First-principles data

learned potential, on a structure that it relaxed and DFT didn't run on Pd₅B in P2₁/c, No. 14, (010)-oriented surface finished: adsorption energy of H by a learned potential, on a structure that it relaxed and DFT didn't = -0.43 eV
r2SCAN+rVV10 run on Au₃La₂Sb in Pmm2, No. 25 finished: bulk modulus = 84 GPa
r2SCAN+rVV10 run on CuCsO in Cmcm, No. 63 finished: calculated band gap = 1.18 eV
DFT-HSE06 run on GaSc₇La₈O₂₄ in P-1, No. 2 finished: formation energy = -3.56 eV per atom
DFT-r2SCAN run on CuScGe in P-62m, No. 189, (20-21)-oriented surface finished: surface energy = 1.52 J/m²
r2SCAN+rVV10 run on TiGeO₄ in P-42₁m, No. 113, (110)-oriented surface finished: surface energy = 0.99 J/m²
r2SCAN+rVV10 run on CdGeSbAs in Cc, No. 9 finished: calculated band gap = 0.00 eV
DFT-r2SCAN run on BaMg2Au3 in Cmcm, (120) surface finished: surface energy = 0.71 J/m²